DFT results

reaction Mo((CH3)3CN)2(N(CH3)2)* → Mo((CH3)3CN)2* + N(CH3)2* on Mo(321)
functional: harmonic transition-state theory on optB88-vdW//rev-vdW-DF2
remark: the same calculation in rev-vdW-DF2 missed its lab check on barriers
log10(k1/s⁻¹), forward step, T = 200 °C: 7.4
log10(k1/s⁻¹), forward step, T = 300 °C: 8.5
log10(k1/s⁻¹), forward step, T = 400 °C: 9.3
log₁₀(k_−1/s⁻¹), reverse step, per site with θ = 1 for each reacting adsorbate, T = 300 °C: -2.0

surface reaction SiCl4_ads → SiCl3_ads + Cl_ads on single-crystal Ru(0001)
functional: harmonic transition-state theory on r²SCAN+rVV10//rev-vdW-DF2
remark: the same calculation in rev-vdW-DF2 missed its lab check on barriers
log10(k1/s⁻¹), forward step, T = 200 °C: 7.9
log10(k1/s⁻¹), forward step, T = 300 °C: 8.8
log10(k1/s⁻¹), forward step, T = 400 °C: 9.4
log₁₀(k_−1/s⁻¹), reverse step, per site with θ = 1 for each reacting adsorbate, T = 300 °C: -13.6
log10 of the reactive sticking probability at 300 °C: -0.3

the reaction CH4* → CH3* + H* on Ir(111) precovered with 5.8 I per nm², 1.03 nm² cell
functional: harmonic transition-state theory on optB88-vdW//rev-vdW-DF2
remark: the same calculation in rev-vdW-DF2 missed its lab check on clean surfaces' barriers
log10(k1/s⁻¹), forward step, T = 200 °C: 1.1
log10(k1/s⁻¹), forward step, T = 300 °C: 2.8
log10(k1/s⁻¹), forward step, T = 400 °C: 3.9
log₁₀(k_−1/s⁻¹), reverse step, per site with θ = 1 for each reacting adsorbate, T = 300 °C: 5.8
log10 of the reactive uptake coefficient at 300 °C, excluding site blocking by the layer: -8.0

reaction Rh(Cp)* → Rh* + (Cp)* on Rh(111)
functional: harmonic transition-state theory on r²SCAN+rVV10//rev-vdW-DF2
remark: the same calculation in rev-vdW-DF2 missed its lab check on barriers; DFT didn't follow the whole path; the slab's lower magnetic state isn't used
log10(k1/s⁻¹), forward step, T = 200 °C: 5.2
log10(k1/s⁻¹), forward step, T = 300 °C: 6.3
log10(k1/s⁻¹), forward step, T = 400 °C: 7.1
log₁₀(k_−1/s⁻¹), reverse step, per site with θ = 1 for each reacting adsorbate, T = 300 °C: 7.2

H loss from adsorbed CH3OH to give CH2OH* and H* on β-Mo2N(001) with Mo/N termination
functional: harmonic transition-state theory on optB88-vdW//rev-vdW-DF2
remark: the same calculation in rev-vdW-DF2 missed its lab check on barriers
log10(k1/s⁻¹), forward step, T = 200 °C: 3.8
log10(k1/s⁻¹), forward step, T = 300 °C: 5.2
log10(k1/s⁻¹), forward step, T = 400 °C: 6.2
log10 of the reactive sticking probability at 300 °C: -2.5

surface reaction CH3C(O)CHO_ads → CH3C(O)CO_ads + H_ads on single-crystal Cu(111)
functional: harmonic transition-state theory on r²SCAN+rVV10//rev-vdW-DF2
remark: the same calculation in rev-vdW-DF2 missed its lab check on barriers
log10(k1/s⁻¹), forward step, T = 200 °C: 3.4
log10(k1/s⁻¹), forward step, T = 300 °C: 5.3
log10(k1/s⁻¹), forward step, T = 400 °C: 6.6
log₁₀(k_−1/s⁻¹), reverse step, per site with θ = 1 for each reacting adsorbate, T = 300 °C: 8.4
log10 of the reactive sticking probability at 300 °C: -0.1

reaction Al(iPr-amd)(C2H5)* → Al(iPr-amd)* + C2H5* on Al-terminated θ-CuAl2(001), iPr-amd: N,N'-diisopropylacetamidinate
functional: harmonic transition-state theory on RPBE//rev-vdW-DF2
remark: the saddle has no imaginary mode on a rigid slab
log10(k1/s⁻¹), forward step, T = 200 °C: 1.9
log10(k1/s⁻¹), forward step, T = 300 °C: 3.7
log10(k1/s⁻¹), forward step, T = 400 °C: 5.0
log₁₀(k_−1/s⁻¹), reverse step, per site with θ = 1 for each reacting adsorbate, T = 300 °C: 5.1

the reaction SiCH3* + H* → CH4* + Si* on Si-terminated tetragonal MoSi2(112) precovered with 14.5 O per nm², 1.24 nm² cell
functional: harmonic transition-state theory on RPBE//rev-vdW-DF2
remark: the surface itself rearranges; the layer rearranges into a higher form than its reference, and a lower one may exist; the layer has a lower arrangement that the search missed; may include a further rebuilding of the surface; a lower minimum lies just before the saddle
common logarithm of the rate constant of the forward reaction in s⁻¹ per site, at 200 °C and unit coverages: -4.1
common logarithm of the rate constant of the forward reaction in s⁻¹ per site, at 300 °C and unit coverages: -1.0
common logarithm of the rate constant of the forward reaction in s⁻¹ per site, at 400 °C and unit coverages: 1.2

the reaction W(C2H5)F* → W(C2H5)* + F* on W(110)
functional: harmonic transition-state theory on rev-vdW-DF2
remark: this method missed its lab check on barriers
log10(k1/s⁻¹), forward step, T = 200 °C: 1.2
log10(k1/s⁻¹), forward step, T = 300 °C: 3.2
log10(k1/s⁻¹), forward step, T = 400 °C: 4.6
log₁₀(k_−1/s⁻¹), reverse step, per site with θ = 1 for each reacting adsorbate, T = 300 °C: 10.6

splitting of SiH3SiHSiH3* into SiH3SiH* + SiH3* on the mixed cobalt/silicon-terminated CoSi(100) surface
functional: harmonic transition-state theory on RPBE//rev-vdW-DF2
log10(k1/s⁻¹), forward step, T = 200 °C: 2.5
log10(k1/s⁻¹), forward step, T = 300 °C: 4.3
log10(k1/s⁻¹), forward step, T = 400 °C: 5.6
log₁₀(k_−1/s⁻¹), reverse step, per site with θ = 1 for each reacting adsorbate, T = 300 °C: 8.2

cleavage of one Al–Cl bond in adsorbed Al(CH3CH(CH2)CH3)Cl2 to give adsorbed Al(CH3CH(CH2)CH3)Cl and Cl on Al-terminated RuAl(100)
functional: harmonic transition-state theory on optB88-vdW//rev-vdW-DF2
remark: the same calculation in rev-vdW-DF2 missed its lab check on barriers
log10(k1/s⁻¹), forward step, T = 200 °C: 7.9
log10(k1/s⁻¹), forward step, T = 300 °C: 8.8
log10(k1/s⁻¹), forward step, T = 400 °C: 9.4
log₁₀(k_−1/s⁻¹), reverse step, per site with θ = 1 for each reacting adsorbate, T = 300 °C: 12.0
log10 of the reactive sticking probability at 300 °C: 0.0

the reaction CH3NCH* → CH3NC* + H* on Al-terminated γ-TiAl(110)
functional: harmonic transition-state theory on optB88-vdW//rev-vdW-DF2
remark: the same calculation in rev-vdW-DF2 missed its lab check on barriers
log10(k1/s⁻¹), forward step, T = 200 °C: 11.5
log10(k1/s⁻¹), forward step, T = 300 °C: 11.9
log10(k1/s⁻¹), forward step, T = 400 °C: 12.1
log₁₀(k_−1/s⁻¹), reverse step, per site with θ = 1 for each reacting adsorbate, T = 300 °C: 7.4

the reaction Ta(HBr)(NH2)* → Ta(NH2)* + HBr* on N-terminated ε-TaN(10-11)
functional: harmonic transition-state theory on RPBE//rev-vdW-DF2
log10(k1/s⁻¹), forward step, T = 200 °C: 8.5
log10(k1/s⁻¹), forward step, T = 300 °C: 9.4
log10(k1/s⁻¹), forward step, T = 400 °C: 10.0
log₁₀(k_−1/s⁻¹), reverse step, per site with θ = 1 for each reacting adsorbate, T = 300 °C: 9.8

reaction TiCpCl3* + H* → TiCpCl2* + HCl* on Al-terminated Al3Ti(110)
functional: harmonic transition-state theory on optB88-vdW//rev-vdW-DF2
remark: the same calculation in rev-vdW-DF2 missed its lab check on barriers; only an estimate, as no saddle converged
common logarithm of the rate constant of the forward reaction in s⁻¹ per site, at 200 °C and unit coverages: 2.6
common logarithm of the rate constant of the forward reaction in s⁻¹ per site, at 300 °C and unit coverages: 4.3
common logarithm of the rate constant of the forward reaction in s⁻¹ per site, at 400 °C and unit coverages: 5.5
log₁₀(k_−1/s⁻¹), reverse step, per site with θ = 1 for each reacting adsorbate, T = 300 °C: 8.9

SiI2OC(CH3)(CHC(CH3)(O))_ad → SiIOC(CH3)(CHC(CH3)(O))_ad + I_ad on RuSi(110) (CsCl prototype, Ru/Si termination)
functional: harmonic transition-state theory on optB88-vdW//rev-vdW-DF2
remark: the same calculation in rev-vdW-DF2 missed its lab check on barriers
log10(k1/s⁻¹), forward step, T = 200 °C: 10.5
log10(k1/s⁻¹), forward step, T = 300 °C: 10.7
log10(k1/s⁻¹), forward step, T = 400 °C: 10.9
log₁₀(k_−1/s⁻¹), reverse step, per site with θ = 1 for each reacting adsorbate, T = 300 °C: 9.5

the reaction AlH2(N(CH3)2)* → AlH2* + N(CH3)2* on Al/Rh-terminated RhAl(110)
functional: harmonic transition-state theory on r²SCAN+rVV10//rev-vdW-DF2
remark: the same calculation in rev-vdW-DF2 missed its lab check on barriers
log10(k1/s⁻¹), forward step, T = 200 °C: 1.2
log10(k1/s⁻¹), forward step, T = 300 °C: 2.9
log10(k1/s⁻¹), forward step, T = 400 °C: 4.1
log₁₀(k_−1/s⁻¹), reverse step, per site with θ = 1 for each reacting adsorbate, T = 300 °C: 10.7
log10 of the reactive sticking probability at 300 °C: 0.0